First-principles data

At the r2SCAN+U level, Cr(OH)Cl2 in Fddd shows a max. AM spin splitting of 0.20 eV, an average altermagnetic spin splitting of 0.039 eV and an energy of the lowest non-altermagnetic order relative to the lowest altermagnetic order of 2.7 meV per magnetic atom.

At the r²SCAN level, NaRuO3 in Pnma shows a max. AM spin splitting of 0.20 eV, an average altermagnetic spin splitting of 0.032 eV and an energy of the lowest non-altermagnetic order relative to the lowest altermagnetic order of 18.4 meV per magnetic atom.

At the r2SCAN+U+rVV10 level, Cu2O(SeO4) in C2/c shows a max. AM spin splitting of 0.38 eV, an average altermagnetic spin splitting of 0.076 eV and an energy of the lowest non-altermagnetic order relative to the lowest altermagnetic order of 0.1 meV per magnetic atom.

According to r²SCAN, BaMn2BiAs in I4mm has a max. AM spin splitting of 0.42 eV, an average altermagnetic spin splitting of 0.108 eV and an energy of the lowest non-altermagnetic order relative to the lowest altermagnetic order of 13.3 meV per magnetic atom.

At the r2SCAN+U level, Lu2Cu2O5 in Pna21 shows a max. AM spin splitting of 0.11 eV, an average altermagnetic spin splitting of 0.011 eV and an energy of the lowest non-altermagnetic order relative to the lowest altermagnetic order of 0.3 meV per magnetic atom.

At the r2SCAN+U level, Co2V2O7 in Fdd2 shows a max. AM spin splitting of 0.29 eV, an average altermagnetic spin splitting of 0.042 eV and an energy of the lowest non-altermagnetic order relative to the lowest altermagnetic order of 0.2 meV per magnetic atom.

At the r2SCAN+U level, TaMo2O6 in Pna2_1 shows a max. AM spin splitting of 0.08 eV, an average altermagnetic spin splitting of 0.015 eV and an energy of the lowest non-altermagnetic order relative to the lowest altermagnetic order of 0.3 meV per magnetic atom.

At the r2SCAN+U level, BiFe2AsO6 in Cmc2_1 shows a max. AM spin splitting of 0.25 eV, an average altermagnetic spin splitting of 0.071 eV and an energy of the lowest non-altermagnetic order relative to the lowest altermagnetic order of 0.7 meV per magnetic atom.